{"compound": "iPrOH adsorbed on bare α-MoO3(010)", "system": "coverage 0.77 per nm², intact", "method": "RPBE-D3//r2SCAN+rVV10", "adsorption energy (negative if bound) [eV]": -0.34}
{"compound": "orthorhombic PdSi", "space_group": "Pnma, No. 62", "system": "silicon self-interstitial (Si_{i})", "method": "RPBE + transition-state theory with r2SCAN vibrations", "remark": "the same calculation in r2SCAN missed its lab check on diffusion in compounds; its lowest form is Si on Pd's site plus Pd interstitial", "log10 of the defect's own diffusion coefficient in cm²/s at 300 °C (along c)": -7.4}
{"compound": "rearranged form of amorphous SiO2 with F", "system": "one impact of a neutral 25 eV Cl atom, incident at 90° to the surface plane, undeflected path 0.56 Å from F and 0.92 Å from Si, respectively 1.4 and 2.3 Å beneath the highest host atom, depth positive below that atom, target temperature 0 K", "method": "r2SCAN molecular dynamics", "remark": "one trajectory, not a mean; a learned potential made the glass", "distance from the projectile to its nearest atom (at 0.8 fs) [Å]": 3.24, "distance from the projectile to its nearest atom (at 6.2 fs) [Å]": 2.62, "distance from the projectile to its nearest atom (at 11.6 fs) [Å]": 2.01, "distance from the projectile to its nearest atom (at 17.3 fs) [Å]": 1.50, "distance from the projectile to its nearest atom (at 20.3 fs) [Å]": 1.42, "distance from the projectile to its nearest atom (at 26 fs) [Å]": 1.73}
{"compound": "an isolated pair of neutral Ru and In atoms", "system": "lowest electronic state found, classical scattering by the repulsive part of the potential, by centre-of-mass energy", "method": "scalar-relativistic ωB97M-V", "remark": "not checked against measurements", "momentum-transfer cross section (at 100 eV) [Å²]": 5.21, "momentum-transfer cross section (at 300 eV) [Å²]": 3.32, "momentum-transfer cross section (at 1000 eV) [Å²]": 1.87, "momentum-transfer cross section (at 3000 eV) [Å²]": 1.03}
{"compound": "BF3 adsorbed on hydroxylated hexagonal La2O3(0001), with 10.0 OH per nm²", "system": "coverage 0.83 per nm², intact", "method": "ωB97M-V//r2SCAN+rVV10", "remark": "not checked against measurements; one of several forms of this termination; the surface is metastable, as it has a lower form", "adsorption energy (negative if bound) [eV]": -2.42}
{"compound": "gaseous PbOCl2", "system": "name: dichlorooxolead", "method": "ωB97X-D3(BJ)", "Hirshfeld charge on the Pb atom [e]": 0.74, "Hirshfeld charge on the O atom [e]": -0.41, "Hirshfeld charge on each Cl atom [e]": -0.17}
{"compound": "SiO2 glass with six Si atoms per OH group (represented by Si36O75H6)", "system": "one HCl molecule, at the bottleneck of one simulation cell, centered 0.51 Å from the nearest atom of the unperturbed glass, shortest guest–host contact H···O 1.60 Å", "method": "r2SCAN+rVV10", "remark": "the glass is a bond-switching model; the top is approximate, as no saddle converged", "length of the hop over the barrier [Å]": 5.7, "largest net move of an atom of the glass in the hop over the barrier [Å]": 1.6, "barrier of that single hop from its shallower side (at coarser settings) [eV]": 0.60, "barrier of that single hop from its deeper side (at coarser settings) [eV]": 0.92}
{"compound": "amorphous AlN network", "system": "one Ne atom, at the diffusion-path bottleneck for a single cell, surrounding ring of 4 Al and 4 N, nearest atom of the undisturbed glass 1.66 Å from the centre, closest gas–glass pair Ne–Al at 2.02 Å", "method": "transition-state theory on r2SCAN+rVV10", "remark": "not checked against measurements; a learned potential made the glass; bonds of the glass change; uncertain by an order of magnitude or more; a real film may be far more permeable", "log10 of the permeability in mol/(m s Pa) (that cell's, dilute gas, 25 °C)": -84.2, "log10 of the permeability in mol/(m s Pa) (that cell's, dilute gas, 200 °C)": -58.4, "log10 of the permeability in mol/(m s Pa) (that cell's, dilute gas, 400 °C)": -45.3}
{"compound": "the gas-phase dissociative ionization e⁻ + SF2Cl → SFCl⁺ + F + 2 e⁻", "method": "r2SCAN-D4//ωB97X-D3(BJ)", "remark": "not checked against measurements", "thermochemical threshold energy at 0 K [eV]": 11.96}
{"compound": "amorphous indium gallium zinc oxide with an atomic ratio of In:Ga:Zn = 3:1:1", "system": "In atom (neighbours O at 2.11, 2.12, 2.17, 2.18 and 2.22 Å; nearest metal Ga at 3.00 Å; 2.24 Å from the defect) at an O vacancy (charge +1; the missing O was bonded to 4 In; nearest metals In at 2.1 Å, In at 2.2 Å, In at 2.6 Å, In at 2.6 Å and In at 3.7 Å)", "method": "r²SCAN", "remark": "not checked against measurements; a learned potential made the glass; the structure isn't a minimum in HSE06; it may ionize in a larger cell; this method's Ga and In couplings were 30 to 70% too small in two measured radicals; the isotropic part lacks core polarization; this form is never the stable one in HSE06", "isotropic ¹¹⁵In hyperfine coupling [MHz]": 822, "principal ¹¹⁵In hyperfine value (smallest in size) [MHz]": 798, "principal ¹¹⁵In hyperfine value (middle in size) [MHz]": 799, "principal ¹¹⁵In hyperfine value (largest in size) [MHz]": 868}
{"compound": "dissociative electron attachment to gas-phase TiF2(NH2) yielding F⁻ and TiF(NH2)", "method": "ωB97M-V//ωB97X-D3(BJ)", "remark": "not checked against measurements", "thermochemical threshold energy at 0 K [eV]": 3.13}
{"compound": "cubic CoAl", "space_group": "Pm-3m, No. 221", "system": "freestanding 0.8-nm-thick (110)-oriented thin film, slab of 4 atomic layers, ordered Cl adlayer (8.9 atoms/nm²) on the top surface", "method": "PBEsol", "density of states at the Fermi level (per atom of the conductor) [states/(eV atom)]": 0.732}
{"compound": "low-density non-crystalline InGaZnO4 (mass density 4.75 g/cm³)", "system": "O atom (bonded to 1 In and 2 Zn; 2.76 Å from the defect) at an O vacancy holding one H (charge +1; as H on metal; the missing O was bonded to 1 Ga and 3 Zn; nearest metals Ga at 1.7 Å, Zn at 2.0 Å, Zn at 2.3 Å, Zn at 2.6 Å and Ga at 3.8 Å)", "method": "r²SCAN", "remark": "such values missed their lab check; a learned potential made the glass", "quadrupole coupling C_Q of ¹⁷O [MHz]": 5.71, "field-gradient asymmetry η": 0.54}
{"compound": "reaction Co(Cp)* → Co(cyclo[CCHCHCHCH])* + H* on Co/Si-terminated CoSi(100) precovered with 13.7 Si per nm²", "system": "cell cross-section 1.17 nm^2", "method": "harmonic transition-state theory on rev-vdW-DF2", "remark": "this method missed its lab check on clean surfaces' barriers; the surface itself rearranges; the layer rearranges into a higher form than its reference, and a lower one may exist", "log10 of the forward rate constant in s⁻¹ (200 °C)": -5.4, "log10 of the forward rate constant in s⁻¹ (300 °C)": -2.3, "log10 of the forward rate constant in s⁻¹ (400 °C)": -0.1}
{"compound": "hexagonal LaIr5", "space_group": "P6/mmm, No. 191", "system": "r2SCAN-relaxed structure", "method": "r2SCAN + Boltzmann transport with a constant mean free path", "remark": "not checked against measurements", "transverse orbital magnetoresistance Δρ/ρ (averaged over three axes, with field times mean free path at 100 T nm) [%]": 3.2, "transverse orbital magnetoresistance Δρ/ρ (averaged over three axes, with field times mean free path at 1000 T nm) [%]": 70, "longitudinal orbital magnetoresistance Δρ/ρ (averaged over three axes, with field times mean free path at 100 T nm) [%]": 1.6, "longitudinal orbital magnetoresistance Δρ/ρ (averaged over three axes, with field times mean free path at 1000 T nm) [%]": 23}
{"compound": "Mo (110), bare", "system": "reaction SiMe3(NHSiMe3) → SiMe3* + NHSiMe3* (SiMe3(NHSiMe3) = hexamethyldisilazane), in-plane cell area 1.12 nm², pressure of the gas 10 Pa", "method": "transition-state theory on rev-vdW-DF2//r2SCAN+rVV10", "remark": "this method missed its lab check on sticking probabilities; crowded by its periodic images; from a constrained structure, not a true saddle; the product can fall back, so it assumes a further step that takes 1 s; with estimated vibrations", "log10 of the net rate per site in s⁻¹, ignoring competing reactions (150 °C)": 4.3, "log10 of the net rate per site in s⁻¹, ignoring competing reactions (250 °C)": 4.2, "log10 of the net rate per site in s⁻¹, ignoring competing reactions (350 °C)": 2.6, "log10 of the net rate per site in s⁻¹, ignoring competing reactions (450 °C)": 0.2}
{"compound": "NbAs", "space_group": "I41md", "system": "free-standing 1.77 nm thick (001) film, 12 atomic layers, unlike faces with the top one Nb-terminated, 300 K, current along the less conductive in-plane <100> axis", "method": "r²SCAN", "remark": "not checked against measurements; magnetic here, unlike the bulk, perhaps spuriously", "ballistic conductance per width [G₀/nm]": 5.12, "ballistic conductance per cross-sectional area [×10¹⁵ S/m²]": 0.224, "ratio to the bulk's ballistic conductance per area": 4.45, "ratio to the bulk's conductivity (at the same constant relaxation time)": 3.51, "share of the ballistic conductance in the majority spin channel [%]": 50}
{"compound": "polar orthorhombic (Pca21) ZrO2 with In on 12.5% of the cation sites and compensating vacancies on 3.12% of the O sites", "system": "fully relaxed at zero stress, one Zr28In4O62 special quasirandom structure, uniform switching path that exchanges the polar and spacer layers", "method": "HSE06 on r2SCAN+rVV10 geometries", "remark": "not checked against measurements", "switching barrier [meV per formula unit]": 41.0}
{"compound": "1L-SnS2 on polar 1L-Ga2S3 (α-In2Se3 type)", "system": "1×1 on 1×1 unit cells, mismatch taken up by the polar layer, its dipole directed away from SnS2, which is on the side with sixfold coordination", "method": "optB86b-vdW", "remark": "not checked against measurements", "valence band offset (SnS2's edge minus the polar layer's) [eV]": 0.157, "valence band edge of SnS2 relative to the vacuum below the polar layer [eV]": -5.514, "conduction band offset (SnS2's edge minus the polar layer's) [eV]": 0.082, "conduction band edge of SnS2 relative to the vacuum below the polar layer [eV]": -3.990}
{"compound": "an isolated pair of neutral Nb and Xe atoms", "system": "lowest electronic state found, relative to the separate atoms", "method": "scalar-relativistic PBE0", "remark": "not checked against measurements", "interaction energy (1.4 Å apart) [eV]": 62.17, "interaction energy (1.5 Å apart) [eV]": 42.73, "interaction energy (1.6 Å apart) [eV]": 29.46, "interaction energy (1.8 Å apart) [eV]": 13.85, "interaction energy (2 Å apart) [eV]": 6.229, "interaction energy (2.2 Å apart) [eV]": 2.586}
{"compound": "reaction Rh(acac)(CO)2(g) + 5 O2(g) → Rh(s) + 7 CO2(g) + 7/2 H2(g)", "system": "acac: acetylacetonate", "method": "ωB97M(2) with measured sublimation enthalpies", "remark": "the same calculation in ωB97M-V missed its lab check", "reaction enthalpy at 298 K [eV]": -21.29}
{"compound": "gaseous 2,4-dimethyl-1,3-pentadiene (Hdmpd)", "system": "C atom (bonded to 2 H and C), isolated-molecule calculation", "method": "r2SCAN ΔSCF on r2SCAN+rVV10 geometries", "core-level C 1s binding energy (from the vacuum level, calibrated to one measured line) [eV]": 289.38, "core-level C 1s binding-energy shift (relative to C bonded to 4 H in gaseous CH4) [eV]": -1.46, "initial-state part of the C 1s shift (relative to C bonded to 4 H in gaseous CH4) [eV]": 0.09, "final-state (screening) part of the C 1s shift (relative to C bonded to 4 H in gaseous CH4) [eV]": -1.55}
{"compound": "gas-phase reaction SeCl(SMe) → SeCl + SMe", "method": "r2SCAN-D4//PBE0-D3(BJ)", "remark": "not checked against measurements", "bond dissociation enthalpy at 298 K [kJ/mol]": 240.6}
{"compound": "reaction TiCpCl3* + H* → TiCl3* + CpH* on Si-terminated C49-TiSi2(021) (axes a < c < b)", "method": "r2SCAN+rVV10//rev-vdW-DF2", "remark": "the same calculation in rev-vdW-DF2 missed its lab check; only an estimate, as no saddle converged", "activation barrier from the separately adsorbed reactants [eV]": 1.71}
{"compound": "clean silicon (001) 2×1 surface with one germanium atom just beneath the site", "system": "reaction BH3(g) → BH2* + H* (dissociative adsorption) at the two atoms of one dimer (bare Si and bare Si), periodic surface cell, 2.36 nm²", "method": "r2SCAN+rVV10", "remark": "this method missed its lab check on barriers", "activation barrier (from the adsorbed state) [eV]": 0.07, "transition-state energy (relative to the separated reactants) [eV]": -2.13, "reverse barrier [eV]": 0.04}
{"compound": "gaseous CH3⁺", "system": "singlet, cation of: methyl radical", "method": "ωB97X-D3(BJ)", "harmonic wavenumber (mode 1 of 6 in ascending order) [cm-1]": 1415, "harmonic wavenumber (mode 2 of 6 in ascending order) [cm-1]": 1415, "harmonic wavenumber (mode 3 of 6 in ascending order) [cm-1]": 1422, "harmonic wavenumber (mode 4 of 6 in ascending order) [cm-1]": 3048, "harmonic wavenumber (mode 5 of 6 in ascending order) [cm-1]": 3242, "harmonic wavenumber (mode 6 of 6 in ascending order) [cm-1]": 3242}
{"compound": "polar orthorhombic (Pca21) Hf0.5Zr0.5O2 with Sc on 6.25% of the cation sites and compensating vacancies on 1.56% of the O sites", "system": "film constrained in plane to the (111) net of the polar phase, biaxially strained by -2%, own lowest-energy orientation, alloy modeled by one Hf15Zr15Sc2O63 SQS", "method": "r2SCAN+rVV10", "effective coordination number of Sc": 6.3, "mean bond length of Sc [Å]": 2.122, "effective coordination number of Hf": 6.7, "mean bond length of Hf [Å]": 2.115, "effective coordination number of Zr": 6.7, "mean bond length of Zr [Å]": 2.128}
{"compound": "bare RuAl(110)", "system": "surface Al atom (bonded to 6 Ru and 4 Al, and to Cl of the adsorbate; 0.1 Å below the adsorbate-free surface's top heavy atom) beside reacted TaCl5 (split into Cl4Ta (on Al and Ru) and Cl (on Al and Ru)), coverage 1.00 per nm²", "method": "r2SCAN+rVV10", "remark": "other products may be lower", "shortest bond length Al-Ru [Å]": 2.51, "longest bond length Al-Ru [Å]": 2.68, "shortest bond length Al-Al [Å]": 2.89, "longest bond length Al-Al [Å]": 2.99, "bond length Al-Cl (to the adsorbate) [Å]": 2.42}
{"compound": "reaction Si(CH3)3(N(C(CH3)(NCH(CH3)2))(CH(CH3)2))* → iPr-amd* + Si(CH3)3* on Cu(111)", "system": "iPr-amd: N,N'-diisopropylacetamidinate", "method": "rev-vdW-DF2", "remark": "the surface itself rearranges", "N-Si distance in the transition state (breaking bond) [Å]": 2.47, "magnitude of the transition state's imaginary frequency (rigid slab) [cm-1]": 166, "net Bader charge on the adsorbate in the transition state [e]": -0.20, "zero-point correction to the forward barrier [eV]": -0.01}
{"compound": "O atom loss from gaseous MoO2Cl to form MoOCl", "method": "CCSD(T)//ωB97X-D3(BJ)", "remark": "not checked against measurements; some of this molecule's thresholds have a large triples correction", "bond dissociation energy at 0 K [eV]": 6.32}
{"compound": "a-InZnO (In:Zn = 1:5)", "system": "O atom (bonded to 1 In and 3 Zn; 2.87 Å from the defect) at an O vacancy holding one H (charge -1; as H on metal; the missing O was bonded to 4 Zn; nearest metals Zn at 1.8 Å, Zn at 1.9 Å, Zn at 2.4 Å, Zn at 2.6 Å and Zn at 3.2 Å)", "method": "r²SCAN", "remark": "not checked against measurements; a learned potential made the glass; it may ionize in a larger cell; metals trap two of the electrons, and in HSE06 such forms are almost never as stable as charge +1; without the cell's charged background, about 0.2 eV higher per unit of positive charge; with the core hole its sign may differ", "initial-state O 1s binding-energy shift (relative to its element's mean in the defect-free film) [eV]": 0.76, "initial-state O 1s binding-energy shift (relative to the same atom without the defect) [eV]": 0.12}
{"compound": "the reaction Ir(MeCp)(chd)* + O* → Ir(cyclo[CH2CHCHCHCHCH])(MeCp)* + OH* on Ir(111) precovered with 5.0 O per nm²", "system": "1.61 nm² cell, chd: 1,3-cyclohexadiene", "method": "optB88-vdW//rev-vdW-DF2", "remark": "the same calculation in rev-vdW-DF2 missed its lab check on clean surfaces' barriers", "activation barrier from the separately adsorbed reactants [eV]": 1.09}